First-principles data

We ran DD-RSH-CAM on Fe incorporated on the Al sublattice in Ga₇AlAs₈ (F4̄3m, no. 216) (an ordered alloy) (remark: this method missed its lab check on levels) and found that its ZPL (e⁻ capture at q = 0) is 1.29 eV, its lattice relaxation energy for electron capture by the 0 charge state is 0.10 eV, its PL peak position for radiative electron capture by the 0 charge state is 1.19 eV and its emission FWHM at 300 K for electron capture in charge state 0 is 0.17 eV.
We ran HSE06 on the C interstitial in InAl₃As₄ (P4̄3m, no. 215) (an ordered alloy) (remark: a lower state may be missing; this method missed its lab check on levels) and found that its ZPL (e⁻ capture at q = +1) is 1.27 eV, its lattice relaxation energy for electron capture by the +1 charge state is 0.46 eV, its PL peak position for radiative electron capture by the +1 charge state is 0.80 eV and its emission FWHM at 300 K for electron capture in charge state +1 is 0.38 eV.
We ran DD-RSH-CAM on Cd incorporated on the Ce sublattice in ceria (CeO₂) (Fm3̄m, no. 225) and found that its ZPL (e⁻ capture at q = +1) is 3.49 eV, its lattice relaxation energy for electron capture by the +1 charge state is 1.37 eV, its ⟨ħω⟩ (e⁻ capture, initial q = +1) is 98 meV, its lower bound on the Huang–Rhys factor S for electron capture in charge state +1 is 14.1, its classical barrier for electron capture by multiphonon emission at a center of charge +1 is 0.81 eV and its PL peak position for radiative electron capture by the +1 charge state is 2.11 eV.
When the Pt interstitial in ζ-Nb₂O₅ is calculated with r2SCAN with HSE06 band edges (remark: a lower state may be missing), the zero-phonon line for hole capture in charge state +2 is 2.34 eV, the Franck–Condon shift for hole capture at charge +2 is 1.51 eV, the ⟨ħω⟩ (h⁺ capture, initial q = +2) is 37 meV, the Huang–Rhys factor (lower bound) for hole capture in the +2 charge state is 41.2, the classical energy barrier for hole capture by multiphonon emission at charge +2 is 0.11 eV and the 300 K emission peak width (FWHM) for capture of a VBM hole by the +2 charge state is 0.71 eV.